First-principles data

PBEsol run on γ′-TaCo₃, biaxially strained by +3% in the (111) plane finished: density of states within about 0.2 eV of the Fermi level = 1.101 states/eV per atom, mean Fermi velocity = 2.331 10⁵ m/s, mean in-plane stress, positive in tension = 15.00 GPa
r²SCAN run on CoAg₂ (space group Fm3̄m) finished: net moment = 0.69 μB per atom
PBE+D3(BJ) run on NbWSe₄ (space group P6̄m2), biaxially strained by -1.2% in the (0001) plane (remark: without LO-TO splitting) finished: top optical phonon = 321 cm⁻¹
PBEsol run on Yb₂SnTiO₆ (space group P4/mmm) finished: energy of formation = -2.85 eV per atom
PET-OMAD-S (machine-learned potential) run on cubic LaAlO₃, biaxially strained by +2% in the (111) plane finished: energy relative to the unstrained cell = 12.05 meV/atom, mean in-plane stress, positive in tension = 8.509 GPa
MACE-MPA-0 (machine-learned potential) run on ordered Sn₀.₁Si₀.₄Ge₀.₅ (space group Imm2), [001]–[100] shear strain: +4.5% finished: energy relative to the unstrained cell = 6.516 meV/atom, shear stress = 2.015 GPa
r²SCAN run on Ca2Mn2Bi6O13 (space group Pm) finished: largest spin moment on one atom = 4.560 μB
PBE run on Co₃Au₃Sn₂ (space group P6̄m2), biaxially strained by +3% in the (0001) plane finished: net moment = 0.42 μB per atom
GFN1-xTB (tight binding) run on NaAg4Br5 (space group C2/m), +2.4% biaxial strain in the (001) plane, other dimensions held finished: mean electron mass = 0.52 electron masses
LDA run on Sr₂ZnMoO₆ (space group Fm3̄m) finished: lattice constant a = 7.798 Å, density = 6.060 g/cm³, mean distance to the nearest neighbour = 2.072 Å, shortest distance from O to its first shell of neighbours = 1.884 Å, longest distance from O to its first shell of neighbours = 2.015 Å
rev-vdW-DF2 run on PtSiCSn (space group R3m), same cell size and shape as PbSiCSn finished: mean Fermi velocity = 5.946 10⁵ m/s
LDA run on ordered W₀.₂₅Mo₀.₇₅Te₂ (space group Pmm2), [010]–[001] shear strain: +3% finished: energy relative to the unstrained cell = 1.901 meV/atom, shear stress = 0.826 GPa